compound	case	theory	remark	result
decomposition of surface-bound HCOOH to surface-bound HCOO and H on Mo(321) with 10.8 coadsorbed F atoms per nm²	1.11 nm² surface supercell	RPBE//rev-vdW-DF2	any barrier to entering the layer is left out	TS energy vs. gas-phase reactant 1.09 eV
the reaction Rh(C2H4)2(Cp)* → Rh(C2H4)(Cp)* + C2H4* on Rh(111) precovered with 5.1 O per nm²	1.57 nm² cell	rev-vdW-DF2	this method missed its lab check on clean surfaces' barriers; any barrier to entering the layer is left out; only an estimate, as no saddle converged	TS energy vs. gas-phase reactant 0.14 eV
α-H elimination from adsorbed CpRu(CO)2(C2H5) to CpRu(CO)2(CHCH3)* + H* on Ru(0001) precovered with 7.5 CO/nm²	1.59 nm² surface supercell	RPBE//rev-vdW-DF2	-	TS energy vs. gas-phase reactant 2.07 eV; ΔΔE_TS (covered − clean, each vs. gas phase) 1.95 eV